DFT results

[MACE-MPA-0 (machine-learned potential)] Li2SeO (P63mc): average volume per atom = 14.3 Å³ per atom
[DFT-PBE] tetragonal Ti2HfN3 (I4/mmm, tetragonal), ε_biax = -1.2% in the (100) plane: density of electronic states g(E) within roughly 0.2 eV on either side of the Fermi level = 0.373 states/eV per atom, strain energy = 5.206 meV atom⁻¹, mean in-plane stress σ∥ (positive = tensile) = -6.694 GPa
[DFT-PBE] γ-trilithium arsenate, ε_biax = -0.75% in the (001) plane: strain energy = 0.702 meV atom⁻¹, mean in-plane stress σ∥ (positive = tensile) = -1.045 GPa
[DFT-r2SCAN] CoFePt2 (P4/mmm) (remark: not the ground state): net magnetization = 0.00 Bohr magnetons per atom